{"formula": "amorphous Si₃N₄ at surface coverages of 4.3 nm⁻² for NH₂ and 4.3 nm⁻² for NH", "case": "band of the rock of NH2 bonded to Si (4 modes per cell) at the reacting site after the step N-H* + SiMe3(NMe2) → N-SiMe3* + HNMe2, 1.2 nm² cell", "xc": "r2SCAN+rVV10", "remark": "such values missed their lab check in r2SCAN+rVV10; one small patch, and a learned potential made the glass; the product may have lower forms", "mean harmonic wavenumber weighted by IR intensity [cm^-1]": 919, "harmonic frequency with H replaced by D [cm^-1]": 713}
{"formula": "SiO₂ (amorphous, surface OH: 4.1 nm⁻²)", "case": "band of the antisymmetric Si-C stretch of CH3 bonded to Si (mixed with the skeletal bend at Si bonded to two C and two O; rock of CH3 bonded to Si; one mode per cell) at the reacting site after the step O-H* + SiMe3(OEt) → O-SiMe2(OEt)* + CH4, 1.5 nm² cell", "xc": "PBEsol", "remark": "such values missed their lab check in r2SCAN+rVV10; one small patch, and a learned potential made the glass; the product may have lower forms", "harmonic frequency [cm^-1]": 802}